Simulation summary

With rev-vdW-DF2, we obtain for H* on Rh(111) with 4.0 pre-adsorbed N* per nm² (periodic surface cell of 1.01 square nanometres) a shortest bond from adsorbate H to surface Rh of 1.84 Å.
With rev-vdW-DF2, we obtain for H2 adsorbed on Al/Rh-terminated RhAl(110) a shortest bond from adsorbate H to surface Rh of 1.70 Å and a H-H bond length within the adsorbate of 0.94 Å.